r2SCAN+rVV10 run on defect chalcopyrite Ga₂ZnTe₄(100) surface (I4̄, no. 82) finished: E_surf = 0.55 J/m^2
r2SCAN+rVV10 with HSE06 band edges run on Co (111) [Fm3̄m]/GaN (0001)A [P6₃mc] (remark: this method failed a lab check: a barrier's change between two metals on one substrate) finished: φBn = 1.47 eV, φBp = 1.73 eV
r2SCAN+rVV10 run on CuSe₂ (010) [Pnnm] on Nb₂GaC (0001) [P6₃/mmc] finished: interfacial work of separation = 3.93 J/m^2, shortest interatomic distance across the interface = 2.52 angstrom, Φ(CuSe₂) − Φ(Nb₂GaC) = 0.470 eV
r2SCAN+rVV10 with HSE06 band edges run on monolayer Ca(OH)₂ stacked on monolayer PdSe₂ (remark: this method failed a lab check: barrier for holes) finished: valence band offset Ev(PdSe₂) − Ev(Ca(OH)₂) = 0.235 eV
r2SCAN+rVV10 run on Zr₅Al₃C (101̄0) [P6₃/mcm] on InP (110) [F4̄3m] (remark: this method failed a lab check: work of separation) finished: interfacial work of separation = 2.27 J/m^2
r2SCAN+rVV10 run on Ta (110) [Im3̄m] on CaGa₂As₂ (112̄0) [R3̄m], fit 2 (remark: this method failed a lab check: work of separation) finished: interfacial work of separation = 2.64 J/m^2
HSE06 + spin-orbit coupling run on In₀.₈₁₂₅Ga₀.₁₈₇₅As₀.₀₆₂₅P₀.₉₃₇₅/In₀.₅Al₀.₀₆₂₅Ga₀.₄₃₇₅As heterojunction on In₀.₆₂₅Al₀.₃₇₅As(001) finished: conduction band offset Ec(In₀.₅Al₀.₀₆₂₅Ga₀.₄₃₇₅As) − Ec(In₀.₈₁₂₅Ga₀.₁₈₇₅As₀.₀₆₂₅P₀.₉₃₇₅) = -0.272 eV, valence band offset Ev(In₀.₈₁₂₅Ga₀.₁₈₇₅As₀.₀₆₂₅P₀.₉₃₇₅) − Ev(In₀.₅Al₀.₀₆₂₅Ga₀.₄₃₇₅As) = -0.299 eV, theoretical band gap of In₀.₈₁₂₅Ga₀.₁₈₇₅As₀.₀₆₂₅P₀.₉₃₇₅ = 1.23 eV, theoretical band gap of In₀.₅Al₀.₀₆₂₅Ga₀.₄₃₇₅As = 0.659 eV
HSE06 + spin-orbit coupling run on Ge₁₋ₓSnₓ (x = 0.09375)/Si₁₋ₓGeₓ (x = 0.75) heterojunction on Ge(001) finished: conduction band offset Ec(Si₀.₂₅Ge₀.₇₅) − Ec(Ge₀.₉₀₆₂₅Sn₀.₀₉₃₇₅) = -0.0208 eV, valence band offset Ev(Ge₀.₉₀₆₂₅Sn₀.₀₉₃₇₅) − Ev(Si₀.₂₅Ge₀.₇₅) = 0.349 eV, theoretical band gap of Ge₀.₉₀₆₂₅Sn₀.₀₉₃₇₅ = 0.459 eV, theoretical band gap of Si₀.₂₅Ge₀.₇₅ = 0.788 eV
a dielectric-dependent hybrid + spin-orbit coupling run on β-AlInₓGa₁₋ₓO₃ (x = 0.25)/β-Ga₂O₃ heterojunction on β-Ga₂O₃(010) finished: conduction band offset Ec(β-Ga₂O₃) − Ec(β-AlIn₀.₂₅Ga₀.₇₅O₃) = -0.623 eV, theoretical band gap of β-AlIn₀.₂₅Ga₀.₇₅O₃ = 5.73 eV, theoretical band gap of β-Ga₂O₃ = 5.04 eV
r2SCAN+rVV10 with HSE06 band edges run on film of BaTiO₃ (110) [P4mm] on PrCuS₂ (110) [P2₁/c] (remark: 4f levels left out) finished: valence band offset Ev(BaTiO₃) − Ev(PrCuS₂) = -2.97 eV, conduction band offset Ec(BaTiO₃) − Ec(PrCuS₂) = -1.74 eV
r2SCAN+rVV10 run on BeTe (110) [F4̄3m] on La₂Hf₂O₇ (110) [Fd3̄m] finished: interfacial work of separation = 0.970 J/m^2, shortest interatomic distance across the interface = 1.53 angstrom, interfacial dipole energy = 1.75 eV
r2SCAN+rVV10 run on CuZn (110) on top of Ti-terminated Ti₂AlC (0001) (211 MAX structure) finished: interfacial work of separation = 4.01 J/m^2, Wad (capped at 2γ_metal) = 3.23 J/m^2, Young contact angle θY = 0 deg, film–substrate separation = 2.22 angstrom